DFT results

Mg at the Σ9 (221)[1-10] symmetric tilt grain boundary in fcc Cu, substituting for Cu, 1.3 solute atoms per nm² by r²SCAN + Landauer transport (remark: this method missed its lab check on pure metals' clean boundaries; may not be converged) => Δγ_GB (specific resistance change from the clean GB) -0.009 fΩ m², area-specific resistance 0.240 fΩ m², average probability of electron reflection 21.5 %, Landauer–Büttiker conductance per unit area 0.8947 ×10¹⁵ S/m²
(213̄1) twin in hcp Ru with P atoms at the boundary, interstitial occupancy, solute areal density of 3.21×10¹⁴ cm⁻² by LAK + Landauer transport (remark: the same calculation in r2SCAN missed its lab check on pure metals' clean boundaries; may not be converged) => Δγ_GB (specific resistance change from the clean GB) -0.033 fΩ m², area-specific resistance 0.745 fΩ m², average probability of electron reflection 53.0 %, Landauer–Büttiker conductance per unit area 0.7121 ×10¹⁵ S/m²
B-decorated (001) Σ5 twist GB in BCC Mo, interstitial occupancy, solute areal density of 1.01×10¹⁴ cm⁻² by r²SCAN + Landauer transport (remark: this method missed its lab check on pure metals' clean boundaries; may not be converged) => Δγ_GB (specific resistance change from the clean GB) 0.020 fΩ m², area-specific resistance 1.14 fΩ m², average probability of electron reflection 58.5 %, Landauer–Büttiker conductance per unit area 0.5128 ×10¹⁵ S/m²